At the r²SCAN + spin-orbit coupling level, Ba2ZnTe2F2 [P-4m2] shows a spin splitting ΔEVB of 2 meV, a linear-in-k valence-band spin-splitting parameter of 0.13 eV Å, a conduction-electron spin splitting of 4 meV and a spin-splitting parameter α of the conduction band of 0.26 eV Å.